1. Ca3In2Si3O12 garnet, N_O: r2SCAN with HSE06 band edges zero phonon line (hole capture at charge -1) 2.98 eV, relaxation energy (hole capture at charge -1) 1.14 eV, mean phonon energy (hole capture at charge -1) 69 meV, lower bound on the Huang Rhys factor (hole capture at charge -1) 16.5, classical barrier to nonradiative capture (hole capture at charge -1) 0.75 eV, emission peak if radiative (hole capture at charge -1) 1.84 eV
2. SrCuTeF in P4/nmm, (102) surface, ending in CuF over Te, from the bulk band edges: HSE06 electron affinity 1.73 eV
3. Mg2 P4 Si1 Sn1 in #82, Ni_Sn: r2SCAN with HSE06 band edges transition level above valence band (+2/+1) 0.06 eV, transition level below conduction band (+2/+1) 2.28 eV, transition level above valence band (+1/0) 0.45 eV, transition level below conduction band (+1/0) 1.89 eV, transition level above valence band (0/-1) 0.84 eV, transition level below conduction band (0/-1) 1.50 eV
4. Cd2 Sb2 Sr1 (0001) surface in #164, Cd-terminated, with Sb beneath, from the bulk band edges: HSE06 ionization energy 4.23 eV
5. B20 RuGe in #198, In_Ge, at the defect's most favorable μ limit: r2SCAN with HSE06 band edges formation energy with Fermi level at valence band top (charge 0) 1.10 eV, formation energy with Fermi level at valence band top (charge -1) 1.11 eV
6. Rh5 Sr8 (111) surface in #221, terminated by 4 Sr, with 4 Rh beneath: r²SCAN work function 2.33 eV
7. bixbyite diindium trioxide, diffusion of interstitial Au, singly positive: r²SCAN (remark: this method missed its lab check) migration barrier (in all three dimensions) 0.99 eV
8. barium tetragermanate (BaGe4O9) in #150, Al_Ge, at (0, 0, 0), Wyckoff 1a: HSE06 (remark: The perfect crystal gains by a distortion that a defect or a carrier set off in another calculation, so it is probably unstable at 0 K, and these numbers are for the undistorted form) zero phonon line (electron capture at charge 0) 4.25 eV, relaxation energy (electron capture at charge 0) 1.38 eV, mean phonon energy (electron capture at charge 0) 59 meV, lower bound on the Huang Rhys factor (electron capture at charge 0) 23.2, classical barrier to nonradiative capture (electron capture at charge 0) 1.49 eV, emission peak if radiative (electron capture at charge 0) 2.87 eV
9. ordered W0.75Mo0.25S2 (0001) surface in #187, S-terminated, with W, S, S, W, S, S and Mo beneath, from the bulk band edges: r2SCAN+rVV10 ionization energy 5.31 eV
10. Ba1 Hg1 Se2 in #26, K_Ba, 2a position (0, 0.39, 0.32), optimal growth conditions for forming this defect: r2SCAN+rVV10 with HSE06 band edges formation energy with Fermi level at valence band top (charge +1) 0.81 eV, formation energy with Fermi level at valence band top (charge 0) 0.76 eV, formation energy with Fermi level at valence band top (charge -1) 0.82 eV
11. calcium carbodiimide (CaCN2) in #166, V_Ca: HSE06 transition level above valence band (0/-2) 0.97 eV, transition level below conduction band (0/-2) 3.85 eV
12. KCaBr3 in Pnma, (010) surface, ending in half a plane of KBr over Br, from the bulk band edges: r2SCAN+rVV10 electron affinity 1.41 eV
13. NiIr2F9 in P321, (01-12) surface, ending in IrF3 over F: r²SCAN outer atoms move out from slab middle (Ir) -0.61 Å
14. Bi2Fe2Al2O9 in #55, substitutionally disordered alloy: r2SCAN+U volume 12.8 Å³/atom
15. antiperovskite Fe3SnC in Pm-3m, (111) surface, ending in C over Fe3Sn and, on the other side, ending in Fe3Sn over C: r²SCAN mean surface energy 1.65 J/m², mean tensile surface stress averaged over directions 1.7 N/m
16. alpha-plumbous oxide, N_O, at the defect's most favorable μ limit: r2SCAN+rVV10 with HSE06 band edges (remark: further charges may be stable) formation energy with Fermi level at valence band top (charge -1) 3.55 eV
17. SrMgSi2P4 in I-4, (110) surface, ending in P over MgSi, from the bulk band edges: r²SCAN electron affinity 3.92 eV
18. C13H13AgN4O3S (10-1) surface in #2, terminated by 2 H, with C2H and C3H beneath, from the bulk band edges: r2SCAN+rVV10 electron affinity 3.24 eV
19. ordered CdSe0.5S0.5 in #156, Se_Cd, Wyckoff position 1b at (1/3, 2/3, 0.48): r2SCAN+rVV10 with HSE06 band edges (remark: further charges may be stable) transition level above valence band (+2/+1) 0.26 eV, transition level below conduction band (+2/+1) 1.48 eV, transition level above valence band (+1/0) 0.63 eV, transition level below conduction band (+1/0) 1.11 eV, transition level above valence band (0/-2) 1.51 eV, transition level below conduction band (0/-2) 0.22 eV
20. Ba5SrMg4 in P4/mmm, (100) surface, ending in 4 Mg (out of SrMg4) over 5 Ba: r²SCAN work function 3.16 eV
21. Ag1 Se2 Y1 in #19, Se_i: r2SCAN with HSE06 band edges (remark: further charges may be stable) emission width at 300 K (hole capture at charge -1) 0.50 eV
22. In1 Sc1 Te3 in #36, Sn_In, at the defect's most favorable μ limit: r2SCAN+rVV10 with HSE06 band edges formation energy with Fermi level in mid gap 0.48 eV
23. zinc-blende GaAs in F-43m, N on As's site next to a vacancy of Ga: HSE06 (remark: another spin is within 0.1 eV) net spin moment (charge -1) 2 μB
24. 2H-tungsten(IV) sulfide, Fe_W, at the defect's most favorable μ limit: r2SCAN+rVV10 with HSE06 band edges formation energy with Fermi level at valence band top (charge +2) 2.61 eV, formation energy with Fermi level at valence band top (charge +1) 2.23 eV, formation energy with Fermi level at valence band top (charge 0) 2.44 eV, formation energy with Fermi level at valence band top (charge -1) 3.01 eV, formation energy with Fermi level at valence band top (charge -2) 4.35 eV, formation energy with Fermi level at valence band top (charge -3) 5.90 eV